Calculated properties

We ran r²SCAN on Ba$_2$ScAsO$_6$ (No. 225) (evaluated at temperature T = 600 K) and found that its median free path of the heat carriers is 31 nm, its median group velocity v$_g$ of the heat carriers is 3.5 km s⁻¹ and its median phonon lifetime (heat-carrying modes) is 8.2 ps. We ran r²SCAN on Cu$_2$ScInO$_4$ (No. 164) (evaluated at temperature T = 300 K) and found that its median free path of the heat carriers is 160 nm, its median group velocity v$_g$ of the heat carriers is 3.1 km s⁻¹ and its median phonon lifetime (heat-carrying modes) is 44 ps. We ran r2SCAN+rVV10 on Ag$_2$HgSiTe$_4$ (No. 121) (evaluated at temperature T = 300 K) and found that its median free path of the heat carriers is 10 nm, its median group velocity v$_g$ of the heat carriers is 1.1 km s⁻¹ and its median phonon lifetime (heat-carrying modes) is 7.8 ps. We ran r²SCAN on Eu$_2$HoTaO$_6$ (No. 14) (evaluated at temperature T = 300 K) and found that its median free path of the heat carriers is 41 nm, its median group velocity v$_g$ of the heat carriers is 2.4 km s⁻¹ and its median phonon lifetime (heat-carrying modes) is 14 ps. When GaCrV3Se8 (R3m) (at 300 K) is calculated with r²SCAN, the median free path of the heat carriers is 89 nm, the median group velocity v$_g$ of the heat carriers is 2.5 km s⁻¹ and the median phonon lifetime (heat-carrying modes) is 32 ps. When Al$_{11}$O$_{15}$N (No. 1) (evaluated at temperature T = 600 K) is calculated with r²SCAN, the median free path of the heat carriers is 47 nm, the median group velocity v$_g$ of the heat carriers is 6.2 km s⁻¹ and the median phonon lifetime (heat-carrying modes) is 6.4 ps. When nickel metaphosphate (NiP$_2$O$_6$) (No. 15) (evaluated at temperature T = 600 K) is calculated with r2SCAN+U, the median free path of the heat carriers is 5.2 nm, the median group velocity v$_g$ of the heat carriers is 3.6 km s⁻¹ and the median phonon lifetime (heat-carrying modes) is 1.9 ps. We ran r2SCAN+rVV10 on Al4Sb3As (P-43m) (at 600 K) and found that its median free path of the heat carriers is 200 nm, its median group velocity v$_g$ of the heat carriers is 2.4 km s⁻¹ and its median phonon lifetime (heat-carrying modes) is 72 ps.